CdZn₂O₃ (P3m1, no. 156) by GGA-PBEsol => formation energy per atom -1.29 eV per atom